DFT results

At the HSE level, NaAu3MnTe4 (P-43m) shows a calculated bandgap energy of 0.00 eV. At the HSE06+D3(BJ) level, C2H14F4O5SZr (P-1) shows a calculated bandgap energy of 6.24 eV. According to DFT-LDA, Sn2PtS3Se3 (P3m1) (+0.5% [1-100] uniaxial strain) has a calculated bandgap energy of 0.28 eV. At the vdW-DF level, Zr3CrAl2C2 (P3m1) shows a calculated bandgap energy of 0.00 eV. At the HSE06+D3(BJ) level, InGa3S4 (R3m) (at 2 GPa) shows a calculated bandgap energy of 2.03 eV. According to HSE, Ba3SrPd4Te4 (C2) ((010) biaxial strain, ε_∥ = +1.5%, ε_⊥ = 0) has a calculated bandgap energy of 0.77 eV. At the r²SCAN level, YLuCr2O8 (I-4m2) (magnetic moments reversed on every other (001) plane) shows a calculated bandgap energy of 0.00 eV. At the SCAN+rVV10 level, Ti6CSb (R-3) shows a calculated bandgap energy of 0.00 eV.